DFT results

With DFT-PBEsol, we obtain for a Pd-for-Pt substitution (Pd_Pt) (next to 6 Al and 3 Zr) in Zr-Pt-Al compound ZrPtAl [P-62c, hexagonal] (1 in 12) a near-Fermi-level density of states (DOS, window half-width ≈ 0.4 eV) of 0.476 states/eV per atom.
With DFT-HSE06, we obtain for a neutral Mn vacancy (V_Mn) (next to 7 Co and 1 Ni) in Mn-Co-Ni compound Mn6Co5Ni [Immm, orthorhombic] (24-atom cell) (remark: doubtful: the cells may be in different spin or electronic states, so their differences needn't come from the stated change) a near-Fermi-level density of states (DOS, window half-width ≈ 0.4 eV) of 0.313 states/eV per atom, a spin polarisation in the vicinity of the Fermi level of -41.18 % and a total spin moment m_s of the cell of 58.61 Bohr magnetons.
Calculations on Nb8N [P42/mnm] with LDA (VWN) yield a near-Fermi-level density of states (DOS, window half-width ≈ 0.4 eV) of 0.909 states/eV per atom.
Calculations on NbMoO5 [P4/nmm] with mBEEF yield a near-Fermi-level density of states (DOS, window half-width ≈ 0.4 eV) of 0.332 states/eV per atom.
With DFT-HSE06, we obtain for a neutral Ba vacancy (V_Ba) in ordered Ba0.5Sr0.5Zn [R3m, rhombohedral] (28-atom cell) a near-Fermi-level density of states (DOS, window half-width ≈ 0.4 eV) of 0.772 states/eV per atom.
Calculations on an I-for-S substitution (I_S) (site 2 of 2) in Sc6Ge2PS3 [P-1, triclinic] (1 in 9) with DFT (LDA) yield a near-Fermi-level density of states (DOS, window half-width ≈ 0.4 eV) of 0.300 states/eV per atom.
With r²SCAN+rVV10+SOC, we obtain for In substituting for Ca in CaCu2O3 [Pmmn] (1 in 8) a near-Fermi-level density of states (DOS, window half-width ≈ 0.4 eV) of 0.313 states/eV per atom.
With r²SCAN+D3(BJ)-ATM, we obtain for a Si-for-Al substitution (Si_Al) in Ti6RuAlC4 (titanium ruthenium aluminum carbide) [P-6m2, hexagonal] (1 in 4) a near-Fermi-level density of states (DOS, window half-width ≈ 0.4 eV) of 0.359 states/eV per atom.
Calculations on a neutral Ge vacancy (V_Ge) in Ni4AlGe (nickel aluminum germanide) [Pmc21, orthorhombic] (24-atom cell) with TM yield a near-Fermi-level density of states (DOS, window half-width ≈ 0.4 eV) of 0.712 states/eV per atom.
With DFT-PBEsol, we obtain for L12 TiAl3 [Pm-3m] a near-Fermi-level density of states (DOS, window half-width ≈ 0.4 eV) of 0.565 states/eV per atom.
Calculations on B substituting for C in Mn2ZrCSi [Cmcm] (1 in 6) with DFT-HSE06 yield a near-Fermi-level density of states (DOS, window half-width ≈ 0.4 eV) of 0.379 states/eV per atom, a spin polarisation in the vicinity of the Fermi level of 20.71 %, a total spin moment m_s of the cell of 24.18 Bohr magnetons and a highest spin moment of any atom of 2.174 Bohr magnetons.
With r²SCAN+rVV10, we obtain for an Os-for-Ru substitution (Os_Ru) in La-Ru compound La3Ru [Pnma, orthorhombic] (1 in 8) a near-Fermi-level density of states (DOS, window half-width ≈ 0.4 eV) of 1.057 states/eV per atom.
Calculations on Ni substituting for Pt (next to 5 Ag and 3 Pt) in Sr2Pt5Ag5 [Pmmm] (1 in 10) with DFT-PBEsol yield a near-Fermi-level density of states (DOS, window half-width ≈ 0.4 eV) of 0.453 states/eV per atom.
Calculations on an In-for-Pd substitution (In_Pd) (next to 7 Al, 1 Hf and 6 Pd) in Hf-Pd-Al compound HfPd3Al2 [P-3m1, trigonal] (1 in 18) with r²SCAN+SOC yield a near-Fermi-level density of states (DOS, window half-width ≈ 0.4 eV) of 0.438 states/eV per atom.
With BEEF-vdW, we obtain for a neutral Zn antisite on the Hf site (Zn_Hf) in Hf-Pd-Zn compound HfPd5Zn [P4/mmm, tetragonal] (28-atom cell) a near-Fermi-level density of states (DOS, window half-width ≈ 0.4 eV) of 0.568 states/eV per atom.
With rMS-RPBEl, we obtain for the Zr-Ag compound ZrAg5 [P4/mmm, tetragonal] a near-Fermi-level density of states (DOS, window half-width ≈ 0.4 eV) of 0.488 states/eV per atom.
With DFT-r2SCAN, we obtain for a Sr-for-La substitution (Sr_La) in La-Ni-In compound LaNi2In [P63/mmc, hexagonal] (1 in 8) a near-Fermi-level density of states (DOS, window half-width ≈ 0.4 eV) of 0.680 states/eV per atom.
Calculations on Au substituting for Pt in Pt2PdSi4 [R-3m] (1 in 8) with DFT (LDA) yield a near-Fermi-level density of states (DOS, window half-width ≈ 0.4 eV) of 0.318 states/eV per atom.
With WC, we obtain for a Ge-for-Al substitution (Ge_Al) (next to 2 Al, 8 Cu and 2 Ti) in Ti-Ni-Cu-Al compound TiNiCu4Al2 [Pmmm, orthorhombic] (under +1% of biaxial strain in the (010) plane ({100} on the underlying tetragonal axes), 25% Ge) a near-Fermi-level density of states (DOS, window half-width ≈ 0.4 eV) of 0.571 states/eV per atom.
Calculations on an Er-for-Y substitution (Er_Y) (next to 1 Ga and 7 Zn) in Y-Zn-Ga compound Y4Zn3Ga [R-3m, rhombohedral] (25% Er) with DFT-HSE06 yield a near-Fermi-level density of states (DOS, window half-width ≈ 0.4 eV) of 0.558 states/eV per atom, a spin polarisation in the vicinity of the Fermi level of 0.79 %, a total spin moment m_s of the cell of 3.352 Bohr magnetons and a highest spin moment of any atom of 3.075 Bohr magnetons.
Calculations on a neutral vanadium antisite on the Ti site in TiV2N (titanium vanadium nitride) [P4/nmm, tetragonal] (32-atom cell) with r²SCAN+rVV10 yield a near-Fermi-level density of states (DOS, window half-width ≈ 0.4 eV) of 0.753 states/eV per atom.
Calculations on the Ru-Co-Ni-Al compound RuCo2Ni3Al6 [Pmm2, orthorhombic] with DFT-HSE06 yield a near-Fermi-level density of states (DOS, window half-width ≈ 0.4 eV) of 0.243 states/eV per atom, a spin polarisation in the vicinity of the Fermi level of 11.18 % and a highest spin moment of any atom of 1.309 Bohr magnetons.
With rev-vdW-DF2, we obtain for a neutral Pt interstitial in SrPt4ZnSb [P-1] (42-atom cell) a near-Fermi-level density of states (DOS, window half-width ≈ 0.4 eV) of 0.331 states/eV per atom.
With DFT-PBEsol, we obtain for Al substituting for Fe (site 1 of 4) in Fe9CoPt2 [P4/mmm] (1 in 18) a near-Fermi-level density of states (DOS, window half-width ≈ 0.4 eV) of 0.792 states/eV per atom, a spin polarisation in the vicinity of the Fermi level of -36.13 %, a total spin moment m_s of the cell of 49.01 Bohr magnetons and a highest spin moment of any atom of 2.802 Bohr magnetons.